Simulation summary

Formula	Space group	Case	Functional	Remark	Result
second transition state in the aqueous oxidation of the Ge-Ge bond of GeH2F-GeH3 (a cluster model of germanium) by peracetic acid	-	3 further explicit waters, etchant at 1 mol/L, multistep oxidation; at this point: Ge-O forms, Ge-Ge breaks, O-O breaks and 2 H transfers	B3LYP-D4/C-PCM	-	Ge–Ge distance to the leaving group 2.561 Å; unsigned wavenumber of the imaginary mode 505 1/cm
SiH3OH* → SiH3* + OH* on Si-terminated tetragonal WSi2(112)	-	-	optB88-vdW//rev-vdW-DF2	not checked against measurements	ΔEr (each adsorbed species calculated separately) -1.00 eV
alpha-Al2O3	R-3c	interstitial O, charge +1, spin 1/2, about C1 symmetry, nucleus: Al with 6 O at 1.75 to 1.94 Å, 1.76 Å from the atom with the most spin	DD-PBE0 on HSE06 geometries	the isotropic part lacks core polarization	isotropic hyperfine parameter a for ²⁷Al -23.8 MHz; axial hyperfine coupling constant b of ²⁷Al with A∥ = a + 2b 1.45 MHz
thermal ALD of CoAl on Al/Co-terminated CoAl(110) from Co(iPr-amd)2, then Al(CH3)2Cl, then H2	-	doses: 10 Pa for 2 s then 100 Pa for 10 s then 100 Pa for 10 s, with 5 s purges, iPr-amd: N,N'-diisopropylacetamidinate	a mean-field microkinetic model on optB88-vdW//rev-vdW-DF2 (worse than guessing on published processes)	this model missed its lab check; the precursor already loosens a ligand as it lands; the model has no sink for the precursor's carbon, so any that stays limits growth; no sign that the precursor is stable	upper temperature limit of the ALD window (scanned from 50 to 400 °C) 400 °C
α-cristobalite SiO2(101) with 4.9 single silanols per nm²	-	etch step (*O)GeF3 + HCl(g) → *OH + GeClF3(g) (HCl breaking the last Ge-O back bond; once the site has reacted with 2 HF; Ge in place of the reacting Si atom; the site also has a dative bond to *OH), 1.63 nm² cell	RPBE//r2SCAN+rVV10	r2SCAN+rVV10 missed its lab check on barriers	forward barrier from the adsorbed state 1.15 eV; barrier height relative to the separated reactants 1.11 eV; activation energy of the reverse reaction starting from the adsorbed products 1.90 eV
C2H4(ads) on the mixed Si–Ti termination of C54-TiSi2(131) (unit cell edges a < b < c)	-	-	detailed balance with unit sticking on RPBE//rev-vdW-DF2	the same calculation in rev-vdW-DF2 missed its lab check on binding energies	desorption rate constant at 200 °C, log10(k/s⁻¹) 11.0; desorption rate constant at 300 °C, log10(k/s⁻¹) 12.1; desorption rate constant at 400 °C, log10(k/s⁻¹) 12.8
gaseous AsOBr	-	name: bromooxoarsenic	r2SCAN-D4//ωB97X-D3(BJ)	not checked against measurements	vertical ionization potential 10.50 eV; adiabatic ionisation energy 10.32 eV; vertical electron affinity EA_v 1.56 eV; adiabatic electron affinity 1.88 eV; E(neutral) − E(anion) at the anion's equilibrium geometry 2.03 eV
2×1-reconstructed clean Si(001)	-	reaction PH3(g) → PH2* + H* (dissociative adsorption) at neighbouring atoms of two dimers in one row (bare Ge and bare Ge), 2.36 nm² cell	transition-state theory on r2SCAN+rVV10	this method missed its lab check on barriers; a higher saddle may lie on the way; the path was followed in a higher electronic state	log10 of the rate in s⁻¹ per unoccupied site for gas-phase reactant at 1 Torr crossing the barrier at 400 °C 3.9; log10 of the rate in s⁻¹ per unoccupied site for gas-phase reactant at 1 Torr crossing the barrier at 600 °C 3.6; log10 of the rate in s⁻¹ per unoccupied site for gas-phase reactant at 1 Torr crossing the barrier at 800 °C 3.4; log10 of the rate in s⁻¹ per unoccupied site for gas-phase reactant at 1 Torr crossing the barrier at 1000 °C 3.4
β-Si3N4(0001) functionalized with Si-H (6.0 nm⁻²) and NH (6.0 nm⁻²)	-	reaction Si-H* + SiMe3(NMe2) → Si-SiMe3* + HNMe2 (SiMe3(NMe2) = (dimethylamino)trimethylsilane), 1.50 nm² cell	r2SCAN+rVV10	-	length of the new Si-Si bond in the product 2.36 Å
second transition state in the aqueous cleavage of the Si-O bond of Si(OSiH3)F2-OSiH3 (a cluster model of SiO2) by water (helped by acetic acid)	-	3 further explicit waters, etchant at 1 mol/L, associative path; at this point: 2 H transfers	ωB97M-V/SMD//B3LYP-D4	-	bond order (Wiberg) of the Si–O linkage to the departing fragment 0.64; partial charge on the central Si from IAO population analysis 1.96 e; intrinsic atomic orbital (IAO) charge of the departing oxygen -1.00 e
otherwise clean Ge(001)-2×1, strained by −1.5% in its plane	-	reaction H* + H* → H2(g) (recombinative desorption) at neighbouring atoms of two dimers in one row (Ge-H and Ge-H), 2.48 nm² cell	r2SCAN+rVV10	this method missed its lab check on barriers	ΔE‡ 1.48 eV; reverse reaction barrier relative to the adsorbed product state 0.56 eV
amorphous InGaZnO_x (In/Ga/Zn molar ratio 2/1/2)	-	O atom (bonded to 2 In, 1 Ga and 1 Zn; 3.13 Å from the defect) at an O vacancy holding one H (charge -1; as H on metal; the missing O was bonded to 3 In and 1 Ga; nearest metals Ga at 1.6 Å, In at 2.2 Å, In at 2.4 Å, In at 2.5 Å and Ga at 3.4 Å)	DFT-r2SCAN	such values missed their lab check; a learned potential made the glass; the structure isn't a minimum in HSE06; it may ionize in a larger cell; metals trap two of the electrons, and in HSE06 such forms are almost never as stable as charge +1	oxygen-17 quadrupolar coupling C_Q -2.70 MHz; asymmetry ηQ of the quadrupole coupling tensor 0.73
substitutional Hf at a site 2.2 Å below the Nb(110) surface	-	-	rev-vdW-DF2	-	Hf height above the topmost atoms of the clean surface -2.23 Å; Hf off-centering distance 0.02 Å; minimum Hf–Nb interatomic distance 2.87 Å; Bader effective charge of Hf 0.72 e; largest host-lattice atomic displacement u_max 0.11 Å
Si(100) (2×1) surface with two H per dimer, one on each dimer atom	-	reaction Si-H* + Si2Cl6 → Si-Si(SiCl3)Cl2* + HCl (ligand exchange on a hydrogen-ended surface; SiCl3 = trichlorosilyl), 1.18 nm² cell	HSE06-D3(BJ)//r2SCAN+rVV10	not checked against measurements	Ea (relative to the adsorbed state) 1.87 eV; transition state energy with respect to the isolated reactants 1.18 eV; reverse reaction barrier relative to the adsorbed product state 1.16 eV; energetic span of the reaction path, desorption included (largest rise from any state to a later one) 1.87 eV
am-Ga2O3	-	Ga atom (bonded to 5 O at 1.88 to 2.02 Å), defect-free, quenched sample 4	LAK on r2SCAN geometries	such values missed their lab check; a learned potential made the glass	gallium-71 quadrupolar coupling C_Q -11.2 MHz
gaseous Hf(CF3)(OMe)3	-	name: trimethoxo(trifluoromethyl)hafnium	B2GP-PLYP-D3(BJ)//ωB97X-D3(BJ)	not checked against measurements	vertical ionization potential 10.12 eV; adiabatic IP (cation undergoes rearrangement) 8.78 eV
CoSi2	Fm-3m	Au interstitial migration	DFT-r2SCAN	-	net atomic charge of Au from Bader analysis, lowest-energy state -1.69 e; μ(Au) in the lowest-energy state 0.0 μB; defect relaxation volume in the ground state 14.8 Å^3; shortest Au–Si interatomic distance in the most stable configuration 2.50 Å; shortest Au–Co interatomic distance in the most stable configuration 2.66 Å
bare Cu(111)	-	reaction HfCp(NMe2)3 → Hf(C5H5)(NMe2)2* + NMe2* (HfCp(NMe2)3 = (cyclopentadienyl)tris(dimethylamido)hafnium) at a full inhibitor layer of butyl(dimethylamino)dimethylsilane (bound by SiMe2(nBu)(NMe2) → SiC8H20N* + ½ H2; 1.3 per nm²), less one molecule per cell,, 1.48 nm² cell	rev-vdW-DF2//r2SCAN+rVV10	not checked against measurements; the inhibitors move aside, over an unknown barrier	TS energy relative to separated reactants 0.08 eV; activation energy Ea referenced to the adsorbed state 1.14 eV; shift of the transition-state energy by the inhibitor, inhibited less uninhibited surface, each at its best site 0.27 eV; reaction energy to the adsorbed products, relative to the separated reactants -0.79 eV
monoclinic HfO2	P21/c	F on O's site next to interstitial F, charge -1, spin 1/2, on the O site with 3 Hf at a mean 2.08 Å, about C1 symmetry, nucleus: Hf with 7 O at 2.04 to 2.21 Å, 4.06 Å from the atom with the most spin	DD-PBE0 on HSE06 geometries	hardly checked against measurements for such a metal; the orbital term is left out, and may be large; the isotropic part lacks core polarization	isotropic component of the ¹⁷⁷Hf hyperfine tensor 21.7 MHz; b(¹⁷⁷Hf) in A∥ = a + 2b -0.80 MHz
NH_Te defect in free-standing single-layer 2H-MoTe2	-	-	r2SCAN+rVV10 + spin-orbit coupling	such values missed their lab check	E(0/−1) - E_VBM 1.26 eV; E_CBM - E(0/−1) -0.22 eV; (0/-1) transition level referenced to vacuum -3.69 eV
the gas-phase reaction Ag(tfac) → Ag + tfac	-	tfac: trifluoroacetylacetonato	a collision-limit estimate on CCSD(T)//PBE0-D3(BJ)	not checked against measurements	upper-limit estimate of log10(k∞ / s⁻¹) at T = 200 °C -11.2; upper-limit estimate of log10(k∞ / s⁻¹) at T = 300 °C -6.3; upper-limit estimate of log10(k∞ / s⁻¹) at T = 400 °C -2.9
overlayer of CHC on Si-terminated TaSi2(10-12)	-	1.53 nm² cell	rev-vdW-DF2	not checked against measurements	adsorbate formation energy averaged over the layer, 0.7 nm⁻², with chemical potentials set by CH4(g) and H2(g) 2.13 eV; adsorbate formation energy averaged over the layer, 2.6 nm⁻², with chemical potentials set by CH4(g) and H2(g) 2.27 eV; adsorbate formation energy averaged over the layer, 3.9 nm⁻², with chemical potentials set by CH4(g) and H2(g) 2.28 eV; adsorbate formation energy averaged over the layer, 4.6 nm⁻², with chemical potentials set by CH4(g) and H2(g) 2.45 eV
dissociation step CHCHCHCCH(a) → CHCHCCH(a) + CH(a) on the Si-terminated (10-11) slab of hexagonal MoSi2	-	-	r2SCAN+rVV10//rev-vdW-DF2	not checked against measurements	ΔEr (each adsorbed species calculated separately) -0.39 eV
one S atom on free-standing monolayer h-BN with a divacancy	-	-	RPBE-D3(0) on r2SCAN+rVV10 geometries	r2SCAN+rVV10 missed the one such barrier measured; bonds of the sheet break open; the top is no saddle, but the path's highest minimum; partly strain, at r2SCAN+rVV10's lattice constant	transition-state energy for permeation relative to the free atom -5.89 eV; energy relative to an adatom on the pristine sheet (at the transition state for passing through) -5.17 eV